The reaction [C2H3O2]* + MoOCl4 → Cl* + [C2H3O2]MoOCl3* at a full inhibitor layer of acetic acid (bound by AcOH → C2H3O2* + ½ H2; 5.6 per nm²) on clean TiN (100) facet (1.78 nm² cell) was studied in r2SCAN+rVV10 (remark: an unconfirmed saddle), where its atoms-in-molecules (AIM) charge of the reacting Ti atom at the transition state equals 2.01 e, its atoms-in-molecules (AIM) charge of the reacting O atom at the transition state equals -1.26 e, its atoms-in-molecules (AIM) charge of the reacting Mo atom at the transition state equals 2.20 e and its atoms-in-molecules (AIM) charge of the reacting Cl atom at the transition state equals -0.57 e.
Within transition-state theory on r2SCAN+rVV10, MoCl5 adsorbed on a full inhibitor layer of butanal (bound by butanal → C4H7O* + ½ H2; 3.8 per nm²), less one molecule per cell, on bare ruthenium(0001) (1.57 nm² cell) (remark: not checked against measurements; the inhibitors move aside, over an unknown barrier; with estimated vibrations) is found to have an activation energy of non-dissociative desorption at 400 °C (Arrhenius) of 4.23 eV, a log10(ν_des / s⁻¹) for desorption of the intact molecule at 400 °C of 18.6, a log10 k_des (k_des in s⁻¹) for desorption of the intact molecule at 250 °C of -22.2, a log10 k_des (k_des in s⁻¹) for desorption of the intact molecule at 400 °C of -13.1 and a log10 k_des (k_des in s⁻¹) for desorption of the intact molecule at 550 °C of -7.3.
Within r2SCAN with half a core hole, an O atom (of a hydroxyl; neighbours Zn at 1.94 Å (which has 4 O), Zn at 1.98 Å (4 O), Zn at 2.16 Å (4 O); H at 0.998 Å; 1.0 Å from the defect) at interstitial H (charge +1; as a hydroxyl; nearest metals Zn at 2.2 Å, Zn at 2.4 Å, Ga at 2.4 Å, Zn at 2.5 Å and Zn at 2.5 Å) in In-Ga-Zn oxide (amorphous, 1:3:2 metal atomic ratio) (1 eV broadening, energy scale calibrated to ZnO's measured peak) (remark: such values missed their lab check; a learned potential made the glass) is found to have a leading-edge position of the O K-edge XAS at σ_abs = 0.25 Mb of 534.09 eV, an intensity-weighted mean energy of the O K-edge absorption (528–548 eV) of 540.62 eV, a photon energy of the 1st of 2 absorption maxima at the oxygen K edge of 536.7 eV and an energy of the 2nd of 2 maxima in the oxygen K-edge X-ray absorption spectrum of 542.2 eV.
Off-center F on Al's site in Al3Ti [I4/mmm] (the 4d Al site, D022 structure) was studied in RPBE (remark: not checked against measurements), where its formation energy above that of the most favorable F site, at the Al-rich extreme where the formation energy of a native defect falls to zero equals 2.17 eV, its formation energy above that of the most favorable F site, at the Ti-rich extreme where the formation energy of a native defect falls to zero equals 0.41 eV and its relative formation energy of F (most stable site = 0) at chemical potentials midway between the two limits equals 0.98 eV.
The reaction ZnEt2 → ZnC2H5* + C2H5* (ZnEt2 = diethylzinc) on bare molybdenum(110) (1.12 nm² cell, gas at 10 Pa) was studied in transition-state theory on rev-vdW-DF2//r2SCAN+rVV10 (remark: this method missed its lab check on sticking probabilities; from a constrained structure, not a true saddle; with estimated vibrations), where its log10 of the rate constant from the adsorbed state in s⁻¹ at 250 °C equals -6.2.
Within RPBE//rev-vdW-DF2, the surface reaction SiHN(CH3)2* → SiN(CH3)2* + H* on the Si-terminated PtSi(011) surface (axes b < a < c) is found to have a transition-state energy relative to the adsorbed reactant of 0.57 eV.
Within rev-vdW-DF2, the H-transfer step from adsorbed CH3CCH to the Rh(111) surface, CH3CCH* → CH3CC* + H* (remark: not checked against measurements) is found to have a ΔE_rxn (species adsorbed separately) of 0.28 eV.
Within ωB97M-V//ωB97X-D3(BJ), gaseous Y(OH)3 (name: trihydroxoyttrium) is found to have a change in cation energy upon geometry optimization from the neutral structure of -0.86 eV.
Within r2SCAN+rVV10, a free-standing ZrO2 slab (parent phase: polar orthorhombic Pca21, orientation: (101), cation layers: 8) (polar axis c, with 1 × (NH2⁻ added on the positive face and H⁺ added on the negative face) per 37 Å² cell) (remark: not checked against measurements) is found to have an effective co-ordination number of cation layer 7, counting inwards from the face with positive bound polarisation charge of 6.4 and an effective co-ordination number of cation layer 8, counting inwards from the face with positive bound polarisation charge of 5.0.
Within PBE0-D3(BJ)//ωB97X-D3(BJ), the gas-phase ion-pair formation e⁻ + AuH → Au⁺ + H⁻ + e⁻ (remark: not checked against measurements) is found to have a thermochemical reaction threshold ΔE(0 K) of 11.64 eV.
Within harmonic transition-state theory on RPBE//rev-vdW-DF2, the reaction NbF2* + H* → NbF* + HF* on Si-terminated NbSi2(10-12) (remark: the saddle is only one stage's, and another may be higher; DFT didn't follow the whole path; the saddle is mainly another motion than the bond's breaking) is found to have a base-10 logarithm of the per-site reverse rate constant in s⁻¹ at 300 °C and unit coverages of 8.7.
Interstitial Ar (Ar_i) in hexagonal lanthanum oxide [P-3m1] was studied in DD-RSH-CAM, where its d_min(Ar–O), q = 0 equals 2.57 Å.